Calculated properties

otherwise H-passivated (110) surface of Si, band of the wag of H bonded to two Si (one mode per cell) at the reacting site after the step Si2H5* → SiH* + SiH4(g) (at two bonded surface atoms (Si-Si2H5 and Si-H)), 1.3 nm² cell by r2SCAN+rVV10 (remark: the product may have lower forms) => ν̃_harm 705 cm^-1, ω_harm (D in place of H) 509 cm^-1
gaseous RuO2⁺, doublet, cation of: ruthenium dioxide by ωB97X-D3(BJ) => harmonic wave number ν̃ of vibration 1 of 3 in order of increasing energy 303 cm^-1, harmonic wave number ν̃ of vibration 2 of 3 in order of increasing energy 990 cm^-1, harmonic wave number ν̃ of vibration 3 of 3 in order of increasing energy 1120 cm^-1
gaseous GeFCl⁺, doublet, cation of: chlorofluorogermylene by ωB97X-D3(BJ) => harmonic wave number ν̃ of vibration 1 of 3 in order of increasing energy 171 cm^-1, harmonic wave number ν̃ of vibration 2 of 3 in order of increasing energy 460 cm^-1, harmonic wave number ν̃ of vibration 3 of 3 in order of increasing energy 789 cm^-1
α-aluminium oxide, O-site N paired with O-site N, charge +2, C1 symmetry, local vibrational mode: the only one, mainly a stretch of N-N by DFT (r2SCAN) (remark: its lab check passed, but had no case like this) => ν_harm 1350 cm^-1, ω_harm (¹⁴N → ¹⁵N at both defect N sites) 1305 cm^-1
(0001) surface of β-Si3N4 bearing 6.0 NH2 and 6.0 NH per square nanometer, band of the antisymmetric deformation of CH3 bonded to C (2 modes per cell) at the reacting site after the step N-H* + Si(nPr)Cl3 → N-Si(nPr)Cl2* + HCl, 1.5 nm² cell by rev-vdW-DF2 (remark: such values missed their lab check in r2SCAN+rVV10; the product may have lower forms) => intensity-weighted band centre (harmonic) 1441 cm^-1
amorphous SiO2 surface with 4.1 OH groups per nm², band of the rock of CH3 bonded to N (mixed with the antisymmetric Si-O stretch of O bonded to two Si; the 3rd highest in wavenumber of 6 such; 6 modes per cell) at the reacting site after the step O-H* + SiMe2(NMe2)2 → O-SiMe(NMe2)2* + CH4, 1.5 nm² cell by rev-vdW-DF2 (remark: such values missed their lab check in r2SCAN+rVV10; one small patch, and a learned potential made the glass; the product may have lower forms) => intensity-weighted band centre (harmonic) 1123 cm^-1
wurtzite gallium(III) nitride (P6_3mc, no. 186), N self-interstitial, charge -1, Cs symmetry, local vibrational mode: the 3rd highest of 5 by HSE06 at r2SCAN's lattice => ν_harm 868 cm^-1
otherwise H-covered Ge(110), band of the bend of GeH bonded to three Ge (2 modes per cell) at the reacting site after the step SiH3* → SiH* + H2(g) (at two bonded surface atoms (Ge-SiH3 and Ge-H)), 1.4 nm² cell by r2SCAN+rVV10 (remark: the product may have lower forms) => intensity-weighted band centre (harmonic) 572 cm^-1, ω_harm (D in place of H) 408 cm^-1